Sr2NiZrO6 (R-3) / r2SCAN meta-GGA / E_f: -2.7 eV/atom
K2Cu2SnTe4 (Fmm2) / r²SCAN+rVV10 / me*: 0.37 m0
hexagonal KHgSb (P63/mmc) / r²SCAN+rVV10 / density ρ: 5.99 g cm⁻³ / signed distance to the hull of all other phases (positive above): -53 meV atom⁻¹ / cohesive energy of the solid: 1.93 eV/atom / density of states at the Fermi energy: 0.03 per eV per atom
α-UO3 (P-3m1) / the Bethe-Salpeter equation (on r²SCAN's bands) / Bethe-Salpeter binding energy Eb of the first singlet exciton: 0.281 eV / splitting between the lowest singlet and the lowest bright exciton: 19 meV / total oscillator strength of the first bright excitonic transition: 3.24 per nm³ / oscillator strength f of the lowest-energy bright exciton, maximized over light polarization: 4.9 per nm³ / E(S1) − E(T1): 21.7 meV
orthorhombic Ba2BiVO6 (Cmc21) / r2SCAN meta-GGA / high-frequency relative permittivity: 3.61 / lowest optical phonon frequency ω_opt(Γ): 55 cm⁻¹ / highest Γ-point phonon frequency including LO–TO splitting: 867 cm⁻¹ / average polar-mode frequency ⟨ω⟩: 118 cm⁻¹
tetragonal Nd4Ti4O9Se5 (P4/mmm) / HSE06 hybrid DFT (remark: 4f levels left out) / calculated energy gap: 1.3 eV
Nd3ThN4 (Pm-3m) / r²SCAN+rVV10 / density ρ: 8.81 g cm⁻³ / signed distance to the hull of all other phases (positive above): 17 meV atom⁻¹ / density of states at the Fermi energy: 0.18 per eV per atom
monoclinic Zr7Ga (C2/c) / r2SCAN meta-GGA / cell volume per atom: 22 A^3/atom
hexagonal CaNb2AlC2 (P63/mmc) / r2SCAN meta-GGA / cell volume per atom: 15 A^3/atom
orthorhombic Mg3InAs3 (C2221) / r2SCAN meta-GGA / density ρ: 3.88 g cm⁻³ / signed distance to the hull of all other phases (positive above): 84 meV atom⁻¹ / cohesive energy of the solid: 2.90 eV/atom
cubic Cs3SbO4 (I-43m) / r²SCAN+rVV10 / cell volume per atom: 25 A^3/atom
AuSbTe (Pca21) / HSE06 hybrid DFT / calculated energy gap: 0.5 eV
ilmenite-type MgGeO3 / r2SCAN meta-GGA / E_f: -2.3 eV/atom; vs expt.: MgGeO3 (phase not stated): formation enthalpy -1208.3 kJ/mol (298 K)
Pd3Si (R-3c), wavelength: 633, thickness: 10 / DFT (PBEsol) / lowest of the three principal plasma energies: 2.05 eV / R(633 nm): 62 % / −ε′/ε″ (633 nm): 0.23 / L*: 81 / a*: 1 / b* component in CIE L*a*b* color space: 3
VCoB (Pnma) / DFT (PBEsol) / density ρ: 7.24 g cm⁻³ / density of states at the Fermi energy: 0.93 per eV per atom
hexagonal Mg2AlB6 (P6/mmm) / linear response in PBEsol / electron-phonon coupling constant: 0.41